First-principles data

According to r²SCAN, N at an interstitial site (N_i) in Pd2Si (dipalladium silicide) (P-62m, #189) (in 1 bar NH3 + 1 bar H2, provided no compound precipitates) (remark: not checked against measurements) has a base-10 logarithm of the solid solubility of nitrogen at 100 °C in atoms per matrix atom of -34.0, a base-10 logarithm of the solid solubility of nitrogen at 400 °C in atoms per matrix atom of -18.2 and a base-10 logarithm of the solid solubility of nitrogen at 800 °C in atoms per matrix atom of -10.7.
According to PBEsol ΔSCF on r²SCAN+rVV10 geometries, a C atom (bonded to 3 H and C) of intact adsorbed BuSH on Mo(110) with half a monolayer of O adsorbed at three-fold hollows in a (2×1) pattern (areal coverage of 0.89 per square nanometer) (remark: not checked against measurements; at best metastable, as a reacted form is lower; the hole is probably overscreened in this small cell) has a core-level C 1s binding-energy shift (relative to C bonded to 3 H and C in gaseous BuSH, after adding the adsorbate-free surface's work function) of -0.97 eV.
According to a mean-field microkinetic model on RPBE//rev-vdW-DF2 (worse than guessing on published processes), thermal ALD of TiSi2 on Si-terminated C54-TiSi2(111) from Ti(CH3CH(CH3)O)4, then SiH4, then H2 (doses: 10 Pa for 2 s then 100 Pa for 10 s then 100 Pa for 10 s, with 5 s purges) (remark: this model missed its lab check; the model has no sink for the precursor's carbon, so any that stays limits growth; saturation is unsure, as dense layers rebuild the surface; no growth of TiSi2; that may be false, as this functional puts deposition too far uphill) has a net Si growth per cycle at 100 °C of 0.00 atoms/nm², a net Ti growth per cycle at 100 °C of 0.00 atoms/nm², a net Si growth per cycle at 200 °C of 0.00 atoms/nm², a net Ti growth per cycle at 200 °C of 0.00 atoms/nm², a net Si growth per cycle at 300 °C of 0.00 atoms/nm² and a net Ti growth per cycle at 300 °C of 0.00 atoms/nm².
According to ωB97X-D3(BJ), gaseous Mg(NMe2)(OH)⁻ (doublet, anion of: (dimethylamido)(hydroxo)magnesium) has a Mg–N distance of 1.964 Å, a Mg–O distance of 1.881 Å and an angle subtended at Mg by N and O of 119 deg.
At the HSE06 on r²SCAN geometries level, an O atom (bonded to 2 Ga and 1 Zn; 3.32 Å from the defect) at an O vacancy (charge +2; the missing O was bonded to 2 Ga and 2 Zn; nearest metals Zn at 1.6 Å, Zn at 2.1 Å, Ga at 2.4 Å, Ga at 2.9 Å and Zn at 3.1 Å) in Ga-Zn-O in the amorphous phase (Ga:Zn at. ratio 1:2) (remark: such values missed their lab check; a learned potential made the glass; includes a lasting rearrangement of the glass) shows a ¹⁷O NMR quadrupolar coupling parameter C_Q of 5.98 MHz.
At the RPBE on rescaled PBEsol geometries level, the step along [-12-10] on the (10-10) surface of Ru (P63/mmc) (unreconstructed, terrace ending in a close pair of planes, one layer high, from the vicinal (40-41) surface with terraces 16.9 Å wide, second lowest-energy edge termination in PBEsol, whose least coordinated atom is Ru with 6 neighbours) (remark: the same calculation in r2SCAN+rVV10 missed its lab check) shows a formation energy per step-edge period of 590 meV and a step energy per unit length of 216.1 meV/Å.
According to B2GP-PLYP-D3(BJ)//ωB97X-D3(BJ), the gas-phase ion-pair formation e⁻ + Ni(CO)3(NCMe) → Ni(CO)3⁻ + MeCN⁺ + e⁻ (NCMe: acetonitrile) (remark: not checked against measurements; the double hybrid and the other functionals disagree; spin-contaminated) has an E_th (thermochemical, 0 K) of 12.32 eV.
At the HSE06-D3(BJ)//r²SCAN+rVV10 with a CCSD(T) cluster correction level, the etch step (*O)3Si(OH) + HF(g) → (*O)3SiF + H2O(g) (HF replacing OH) on α-quartz SiO2(10-10) with 7.6 vicinal silanols per nm² (A_cell = 1.31 nm²) (remark: r2SCAN+rVV10 missed its lab check on barriers) shows a ΔE‡ relative to the adsorbed reactants of 1.41 eV, a TS energy relative to isolated reactants of 0.83 eV and a backward barrier from the surface-bound products of 1.56 eV.